Computed values

amorphous gallium zinc oxide with an atomic Ga:Zn ratio of 1:2, Zn atom (bonded to 4 O; to 5 O without the defect; 3.68 Å from the defect) at an O vacancy holding one H (charge -1; as H on metal; the missing O was bonded to 1 Ga and 3 Zn; nearest metals Ga at 1.8 Å, Zn at 2.1 Å, Zn at 2.2 Å, Zn at 2.8 Å and Zn at 3.2 Å) / r2SCAN meta-GGA (remark: such values missed their lab check; a learned potential made the glass; metals trap two of the electrons, and in HSE06 such forms are almost never as stable as charge +1) / ⁶⁷Zn NMR quadrupolar coupling parameter C_Q: -13.9 MHz / electric-field-gradient (EFG) asymmetry η: 0.36
aqueous cleavage of the Si-Si bond of SiH-Si at a corner of a ten-atom cage cut from silicon and capped with H, as on a (111) face (a cluster model of silicon) by HF with H3O⁺, 3 extra explicit H2O, [preassociated etchant] = 1 M, direct route, no adduct / PBE0-D3(BJ)/SMD//B3LYP-D4 (remark: this method missed its lab check; the change with temperature is unreliable) / log10 k (Eyring, per bond, k in s⁻¹, 80 °C, 1 M preassociated etchant): -12.5
C_i at the Σ5 (310)[001] STGB in fcc Cu, 0.20 nm² of boundary per C atom, tensile test along the boundary normal at T = 0 K, in-plane lattice constants held fixed, 40-site bicrystal, shortest in-plane dimension 3.6 Å, boundary separation 12 Å / DFT (PBEsol) (remark: not checked against measurements; too small to tell from the scatter between runs) / relative change in ideal tensile strength, (σ$_{max}$ − σ$_{max}$(clean GB))/σ$_{max}$(clean GB): -7.4 %
initially bare rutile SnO2(110), after adsorbing 4.7 HBr per nm², removal of one surface atom as H2O(g), 1.29 nm² cell / HSE06//r2SCAN+rVV10 (remark: not checked against measurements; an upper bound; its electronic state is in doubt; sensitive to the slab's thickness) / E$_{removal}$ (easiest site found, any ligands from the surface): 1.05 eV
Cl-covered Ge(001)-2×1, reaction GeCl2(g) + Cl* → GeCl3* (insertion in a surface bond) at a surface Sn atom next to Ge, 2.56 nm² cell / transition-state theory on ωB97M-V//r2SCAN+rVV10 (remark: not checked against measurements) / log10 of the reaction rate per free site in s⁻¹ from the gas at 1 Torr and 300 °C: -0.9 / log10 of the reaction rate per free site in s⁻¹ from the gas at 1 Torr and 400 °C: -0.6 / log10 of the reaction rate per free site in s⁻¹ from the gas at 1 Torr and 500 °C: -0.4 / log10 of the rate coefficient in s⁻¹ for crossing the barrier out of the adsorbed state at 300 °C: 7.8 / log10 of the rate coefficient in s⁻¹ for crossing the barrier out of the adsorbed state at 400 °C: 8.5 / log10 of the rate coefficient in s⁻¹ for crossing the barrier out of the adsorbed state at 500 °C: 9.0
amorphous In-Ga oxide (In:Ga = 1:2), O atom (bonded to 3 Ga; 3.66 Å from the defect) (the lower in coupling of 2 such) at interstitial H (charge -1; as a hydroxyl; nearest metals Ga at 2.4 Å, Ga at 2.4 Å, Ga at 2.5 Å, Ga at 2.7 Å and In at 2.9 Å) / HSE06 on r2SCAN geometries (remark: such values missed their lab check; a learned potential made the glass; metals trap two of the electrons, and in HSE06 such forms are almost never as stable as charge +1; includes a lasting rearrangement of the glass) / C_Q(¹⁷O): 5.08 MHz
near-interface arsenic vacancy in the HfO$_2$/Ga-terminated GaAs(001) stack, 7.6 Å deep in GaAs, measured from interface 1 (upper cation-terminated (001) face of GaAs against HfO$_2$), 4 Ga neighbours / HSE06 hybrid DFT (remark: one site in one model; a metastable level; this method missed its lab check) / (0/-1) charge transition level above the VBM of amorphous HfO$_2$: 2.68 eV / E$_{CBM}$(a-HfO$_2$) − ε(0/-1): 2.87 eV
O$_2$* on bixbyite Y$_2$O$_3$(111) fluorinated to 9.3 F per nm², associative (non-dissociative) adsorption at 0.52 nm⁻² / r2SCAN+rVV10 (remark: not checked against measurements; one of several forms of this termination) / adsorption energy (negative if bound): -0.20 eV
AlSb [F-43m], recoiling Sb atom, bonded to 4 Al, 144-atom cell at 0 K, kicked along [1 0.08 0.09], 55° from pointing at a bonded neighbour, on a line that passes 1.6 Å from the Al atom 4.9 Å ahead, one trajectory after a recoil of 14.3 eV / r2SCAN molecular dynamics / recoil atom kinetic energy after 7.57 fs: 13.74 eV / recoil atom kinetic energy after 9.98 fs: 13.36 eV / recoil atom kinetic energy after 14.91 fs: 12.42 eV / recoil atom kinetic energy after 22.69 fs: 10.82 eV / recoil atom kinetic energy after 33.96 fs: 8.93 eV / recoil atom kinetic energy after 53.07 fs: 6.58 eV
antipolar Pbca HfO$_2$ co-doped with 3.12% Al on the cation sublattice and 1.56% H on the anion sublattice, zero external stress, random alloy modelled by one Hf$_{31}$AlO$_{63}$H SQS / r2SCAN meta-GGA (remark: not checked against measurements) / energy difference from the polar Pca2_1 phase, E − E(Pca2_1): -7.1 meV per formula unit
dimer-reconstructed Si(100)-(2×1) surface with each dimer atom capped by one Br, etch step (*Si)2SiBr2 + Br2(g) → (*Si)SiBr3 + *SiBr (Br2 breaking the Si-Si back bond; once the site has reacted with 1 Br2), 1.18 nm² surface cell / r2SCAN+rVV10 (remark: a ligand bridges two atoms, which the equation doesn't show; includes the strain of a crowded layer; one ligand starts as a bridge to another atom; other bonds change too) / length of the new Si-Br bond in the product (shorter of two): 2.30 Å / length of the new Si-Br bond in the product (longer of two): 2.31 Å
a-InGaZnO (In:Ga:Zn = 2:1:2), O atom (bonded to 3 In; 3.72 Å from the defect) at an O vacancy (charge +2; the missing O was bonded to 2 In and 1 Zn; nearest metals In at 1.7 Å, In at 2.4 Å, Zn at 2.8 Å, Ga at 3.1 Å and Zn at 3.5 Å) / LAK on r2SCAN geometries (remark: such values missed their lab check; a learned potential made the glass) / C_Q(¹⁷O): 2.53 MHz
polar Pca2₁ phase of HfO$_2$ doped with C on 1.56% of anion sites and compensated by vacancies on 1.56% of O sites, Hf$_{32}$CO$_{62}$ cell, zero applied stress, homogeneous P reversal with polar → spacer and spacer → polar layer transformation / r2SCAN meta-GGA (remark: not checked against measurements; another path to the same state is lower) / energy barrier to polarisation reversal, ΔE$_b$: 68.3 meV per formula unit
Ti$_2$CN [I4$_1$/amd, #141], Cl interstitial defect, Cl replaces C and the displaced C goes off-lattice (lowest-energy site), neighbours 6 Ti/8 N/1 C / r2SCAN meta-GGA / energy quantum of the softest of the three localised chlorine vibrations with the host held fixed: 39 meV / ħω_2 of Cl in the frozen host (ω$_1$ ≤ ω$_2$ ≤ ω$_3$): 44 meV / highest vibrational mode energy ħω of Cl (host atoms fixed): 46 meV
monoclinic (P21/c) HfO2 with La on 6.25% of the cation sites and compensating vacancies on 1.56% of the O sites, clamped to the polar phase's (111) plane at +3% biaxial strain, in its own lowest orientation, one quasi-random Hf30La2O63 cell / r2SCAN+rVV10 / Bader charge of La (average): 2.13 e / Bader charge of Hf (average): 2.72 e / Bader charge of O (average): -1.36 e
V_As–H complex near the interface of Al$_2$O$_3$ with Ga-terminated GaAs(001), 1.7 Å into the GaAs from interface 1, its upper cation-terminated (001) face against Al$_2$O$_3$ / HSE06 hybrid DFT (remark: one site in one model; includes a wider rearrangement of the stack; the passivant doesn't stay bonded at the defect; its depth differs with its charge; not checked against measurements) / BE w.r.t. free H atom (positive = bound, E$_F$ at GaAs CB edge): 2.76 eV
elementary step Al(CH$_3$)$_2$Cl* → Al(CH$_3$)$_2$* + Cl* on the Al termination of Al$_3$Ta(110) at 8.6 nm⁻² C precoverage, surface cell area 1.4 nm² / harmonic transition-state theory on rev-vdW-DF2 (remark: this method missed its lab check on clean surfaces' barriers; the layer has a lower arrangement that the search missed; the surface itself rearranges; may include a further rebuilding of the surface; further bonds break past the saddle) / log10(reaction probability per collision from the gas) at 300 °C, site blocking by the layer ignored: 0.0
reaction Si2H6* → 2 SiH3* on Co/Si-terminated CoSi(100) precovered with 1.9 (Cp) per nm², surface cell area 1.56 nm² / harmonic transition-state theory on optB88-vdW//rev-vdW-DF2 (remark: the same calculation in rev-vdW-DF2 missed its lab check on clean surfaces' barriers; it may split as it lands) / log10 k$_{fwd}$ (s⁻¹) at 200 °C: 6.8 / log10 k$_{fwd}$ (s⁻¹) at 300 °C: 7.8 / log10 k$_{fwd}$ (s⁻¹) at 400 °C: 8.5
amorphous indium gallium oxide with an atomic In:Ga ratio of 2:1, O atom (bonded to 3 In and 1 Ga at 1.84 to 2.34 Å), melt-quench model no. 5, without defects / r2SCAN meta-GGA (remark: such values missed their lab check; a learned potential made the glass) / C_Q(¹⁷O): 2.39 MHz / electric-field-gradient (EFG) asymmetry η: 0.84
monoclinic HfO$_2$, W incorporated on the Hf sublattice complexed with Zr incorporated on the Hf sublattice, charge +1, spin 1/2, about C1 symmetry, nucleus: Zr with 7 O at 2.04 to 2.29 Å, part of the defect, 3.45 Å from the atom with the most spin / DD-PBE0 on HSE06 geometries (remark: not checked against measurements) / ⁹¹Zr nuclear quadrupole coupling constant (NQCC): -29.2 MHz
ScF$_3$(100) slab at its fivefold-coordinated site, reaction Sc* + 3 F* + 3 CH3COOH(g) → Sc vacancy + Sc(CH3COO)3(g) + 3 HF(g) at a top Sc atom (originally bonded to 5 F), 1.62 nm² surface cell / r2SCAN+rVV10 (remark: this method missed its lab check on which materials etch; includes a rearrangement of the surface; the vacancy's form may be peculiar to r2SCAN+rVV10) / energy of the overall reaction per atom removed: 4.82 eV
GaSb (F-43m) with Te on 1.56% of the Sb sites (2.7×10²⁰ cm⁻³), periodic array of neutral dopants, at the undoped r2SCAN+rVV10 lattice, no spin-orbit coupling / r2SCAN meta-GGA (remark: the same calculation in HSE06 missed its lab check; the sampled k-points may miss some valleys) / Fermi energy referenced to the VBM: 0.924 eV / increase in the optical absorption threshold energy: 0.449 eV / electron optical effective mass: 0.157 m_0 / Drude plasma frequency: 1.55 eV
Ta$_2$C [P$\bar{3}$m1, #164], Au diffusion by exchange with a vacancy, replacing tantalum, with a tantalum-site vacancy as its partner / PBEsol on r2SCAN geometries (remark: the same calculation in r2SCAN missed its lab check) / E$_a$ for diffusion at constant c$_v$: 1.85 eV
gas-phase dissociation HfCl3(hmds) → HfCl2(hmds) + Cl, hmds: bis(trimethylsilyl)amido / PBE0-D3(BJ)//ωB97X-D3(BJ) (remark: not checked against measurements) / bond dissociation energy (BDE) at 0 K: 5.19 eV
fully H-passivated, C-terminated 4H-SiC(000$\bar{1}$), one H per top C, recoil ejection of Si from the surface, 0.98 nm² slab at 0 K, Si launched at 17.81 eV along the outward normal from 1.70 Å below the top atom, 4 bonds to substrate C, single run / r2SCAN molecular dynamics / vertical rise Δz of Si at 54.55 fs: 3.53 Å / vertical rise Δz of Si at 78.99 fs: 4.01 Å / vertical rise Δz of Si at 111.68 fs: 4.51 Å
O vacancy near the SiO$_2$/polar-Al$_{0.25}$Ga$_{0.75}$N interfaces, interface 1, a-SiO$_2$ on the metal face of Al$_{0.25}$Ga$_{0.75}$N(0001), 2.6 Å into the SiO$_2$, site coordinated by 2 Si / HSE06 hybrid DFT (remark: one site in one model; a metastable level; this method missed its lab check) / Fermi level position above the Al$_{0.25}$Ga$_{0.75}$N VBM where the stable charge state changes between +2 and +1: 1.84 eV / distance below the Al$_{0.25}$Ga$_{0.75}$N CBM of the Fermi level at which charge states +2 and +1 have equal formation energy: 1.87 eV / (+2/+1) charge transition level above the VBM of amorphous SiO$_2$: 2.85 eV / E$_{CBM}$(a-SiO$_2$) − ε(+2/+1): 4.62 eV / Fermi level position above the Al$_{0.25}$Ga$_{0.75}$N VBM where the stable charge state changes between +1 and 0: 0.87 eV / distance below the Al$_{0.25}$Ga$_{0.75}$N CBM of the Fermi level at which charge states +1 and 0 have equal formation energy: 2.85 eV
transition state of the gas-phase protolysis MnCp2 + HBr → MnCpBr + CpH, sextet path / ωB97X-D3(BJ) / r_Mn–C (breaking bond): 2.33 Å / Mayer bond index of the breaking Mn···C bond: 1.16 / r_H–Br (breaking bond): 1.46 Å / Mayer bond index of the breaking H···Br bond: 0.83 / length of the developing manganese–bromine bond: 2.89 Å / Mayer bond order of the developing manganese–bromine bond: 0.27
O vacancy near the interface of HfO$_2$ on SiO$_2$ on Si(001), d = 0.8 Å into a-SiO$_2$ from the second SiO$_2$–HfO$_2$ interface (#3), site coordinated by 2 Hf and 1 Si / HSE06 hybrid DFT (remark: one site in one model; one charge is only metastable; the defect moves or rebonds away from this site; not converged with the cell's size; this method missed its lab check; includes rebonding) / 1D configuration coordinate offset ΔQ, charge states +2/0: 11.2 amu^½ Å
HfZrO$_4$ [Pc, #7], Ti incorporated on the Hf sublattice complexed with Y incorporated on the Zr sublattice, polar orthorhombic phase, Hf and Zr in alternate (001) planes, charge 0, spin 1/2, about C1 symmetry, nucleus: Zr with 7 O at 1.98 to 2.29 Å, 3.15 Å from the atom with the most spin / HSE06 hybrid DFT (remark: hardly checked against measurements for such a metal; a lower, rearranged state exists; the isotropic part lacks core polarization) / ⁹¹Zr anisotropic hyperfine coupling constant b (A∥ = a + 2b): -0.24 MHz
Zn on Si's site near the interface of amorphous SiO2 on amorphous InGaZnO4 (model 2), 1.6 Å into the amorphous SiO2 from interface 2, at a site bonded to 4 O / HSE06 hybrid DFT (remark: one site in one model; includes a wider rearrangement of the stack; not converged with the cell's size; this method missed its lab check) / effective electron correlation energy, U_eff, of the defect in charge state -1: -0.76 eV
V(C$_3$H$_2$O$_4$)(H$_2$O)$_4$⁺ (aq), octahedral, triplet, ligand bound by 2 carboxyl O; ligand, in any protonation state: malonate / B3LYP-D4/C-PCM with no outer waters / bond length r(O-H) at the H bearing the most positive charge: 0.972 Å / E$_{ZPE}$: 402.8 kJ mol⁻¹ / coordination number of vanadium: 6
the reaction Rh(C2H4)2(acac)* → Rh(C2H4)(acac)* + C2H4* on Rh(211) precovered with 7.9 NH per nm², 1.78 nm² cell, acac: acetylacetonate / r2SCAN+rVV10//rev-vdW-DF2 (remark: the same calculation in rev-vdW-DF2 missed its lab check on clean surfaces' barriers; a lower path, on which other bonds change too, may exist; the slab's lower magnetic state isn't used) / E$_a$ from the adsorbed reactant: 1.90 eV / E$_{TS}$ − E(gas-phase reactant): 0.34 eV